Q: What does transition-state theory with Eckart tunneling on ωB97M-V//ωB97X-D3(BJ) give for the protolytic ligand exchange Hf(N(CH3)2)4 + H2O2 → Hf(N(CH3)2)3(OOH) + HN(CH3)2 in the gas phase (remark: this method missed its lab check on rates; part of the path wasn't followed, so the barrier may be higher; overstated, as the saddle lies below the reactants)?
A: The log₁₀[k_∞(100 °C)/(cm³ molec⁻¹ s⁻¹)] is -9.4, the log₁₀[k_∞(200 °C)/(cm³ molec⁻¹ s⁻¹)] is -9.7, the log₁₀[k_∞(300 °C)/(cm³ molec⁻¹ s⁻¹)] is -10.4 and the log₁₀[k_∞(400 °C)/(cm³ molec⁻¹ s⁻¹)] is -11.0.

Q: What does transition-state theory with Eckart tunneling on ωB97M-V//ωB97X-D3(BJ) give for the gas-phase oxidative addition TaHCp2 + NH3 → TaH2(NH2)Cp2 (remark: this method missed its lab check on rates; needs a change of spin, so may be far slower; another path, which needs no crossing of spins, may set the rate; may be far slower at low pressure; strong spin-orbit coupling is left out)?
A: The log10 k (k in cm³ molecule⁻¹ s⁻¹, 100 °C, singlet path, high-pressure limit) is -19.0, the log10 k (k in cm³ molecule⁻¹ s⁻¹, 200 °C, singlet path, high-pressure limit) is -18.0, the log10 k (k in cm³ molecule⁻¹ s⁻¹, 300 °C, singlet path, high-pressure limit) is -17.2 and the log10 k (k in cm³ molecule⁻¹ s⁻¹, 400 °C, singlet path, high-pressure limit) is -16.6.

Task: estimate the transition-state theory with Eckart tunneling on CCSD(T)//ωB97X-D3(BJ) result for the reaction of GeCl3OCH3 with CH3OH to form GeCl2(OCH3)2 and HCl in the gas phase (remark: the same calculation in ωB97M-V missed its lab check on rates; its basis overbinds saddles with such heavy atoms, so the barrier is probably too low).
Answer: log₁₀[k_∞(100 °C)/(cm³ molec⁻¹ s⁻¹)] -24.0, log₁₀[k_∞(200 °C)/(cm³ molec⁻¹ s⁻¹)] -22.1, log₁₀[k_∞(300 °C)/(cm³ molec⁻¹ s⁻¹)] -20.9 and log₁₀[k_∞(400 °C)/(cm³ molec⁻¹ s⁻¹)] -20.0

Q: What does transition-state theory with Eckart tunneling on ωB97M-V//ωB97X-D3(BJ) give for the gas-phase ligand-exchange reaction Si(OCH3)4 + Zn(C2H5)2 → Si(CH2CH3)(OCH3)3 + Zn(C2H5)(CH3O) (remark: not checked against measurements)?
A: The log₁₀[k_∞(100 °C)/(cm³ molec⁻¹ s⁻¹)] is -27.8, the log₁₀[k_∞(200 °C)/(cm³ molec⁻¹ s⁻¹)] is -25.5, the log₁₀[k_∞(300 °C)/(cm³ molec⁻¹ s⁻¹)] is -23.9 and the log₁₀[k_∞(400 °C)/(cm³ molec⁻¹ s⁻¹)] is -22.7.

Q: What does transition-state theory with Eckart tunneling on ωB97M-V//ωB97X-D3(BJ) give for the formation of RhH2Br(CO)3 from RhH(CO)3 and HBr by gas-phase oxidative addition (remark: this method missed its lab check on rates; may be far slower at low pressure)?
A: The log₁₀[k_∞(100 °C)/(cm³ molec⁻¹ s⁻¹)] is -15.9, the log₁₀[k_∞(200 °C)/(cm³ molec⁻¹ s⁻¹)] is -15.3, the log₁₀[k_∞(300 °C)/(cm³ molec⁻¹ s⁻¹)] is -15.0 and the log₁₀[k_∞(400 °C)/(cm³ molec⁻¹ s⁻¹)] is -14.7.

Q: What does transition-state theory with Eckart tunneling on r2SCAN-D4//ωB97X-D3(BJ) give for the gas-phase oxidative addition RuCl2(CO)2 + CH4 → RuH(CH3)Cl2(CO)2 (remark: the same calculation in ωB97M-V missed its lab check on rates; a lower saddle may exist; may be far slower at low pressure)?
A: The log₁₀[k_∞(100 °C)/(cm³ molec⁻¹ s⁻¹)] is -30.4, the log₁₀[k_∞(200 °C)/(cm³ molec⁻¹ s⁻¹)] is -26.7, the log₁₀[k_∞(300 °C)/(cm³ molec⁻¹ s⁻¹)] is -24.2 and the log₁₀[k_∞(400 °C)/(cm³ molec⁻¹ s⁻¹)] is -22.5.

Q: What does transition-state theory with Eckart tunneling on ωB97M-V//ωB97X-D3(BJ) give for the gas-phase oxidative addition Rh(C2H4)2(acac) + SiH2Cl2 ⟶ Rh(SiH2Cl)(C2H4)2Cl(acac) (acac: acetylacetonate) (remark: this method missed its lab check on rates; part of the path wasn't followed, so the barrier may be higher; may be far slower at low pressure)?
A: The log₁₀[k_∞(100 °C)/(cm³ molec⁻¹ s⁻¹)] is -25.5, the log₁₀[k_∞(200 °C)/(cm³ molec⁻¹ s⁻¹)] is -23.4, the log₁₀[k_∞(300 °C)/(cm³ molec⁻¹ s⁻¹)] is -21.9 and the log₁₀[k_∞(400 °C)/(cm³ molec⁻¹ s⁻¹)] is -20.9.

Q: What does transition-state theory with Eckart tunneling on PBE0-D3(BJ)//ωB97X-D3(BJ) give for the formation of MoH(C6H6)(CH3)(CO)2 from Mo(C6H6)(CO)2 and CH4 by gas-phase oxidative addition (remark: the same calculation in ωB97M-V missed its lab check on rates; part of the path wasn't followed, so the barrier may be higher; may be far slower at low pressure)?
A: The log₁₀[k_∞(100 °C)/(cm³ molec⁻¹ s⁻¹)] is -17.2, the log₁₀[k_∞(200 °C)/(cm³ molec⁻¹ s⁻¹)] is -16.2, the log₁₀[k_∞(300 °C)/(cm³ molec⁻¹ s⁻¹)] is -15.6 and the log₁₀[k_∞(400 °C)/(cm³ molec⁻¹ s⁻¹)] is -15.1.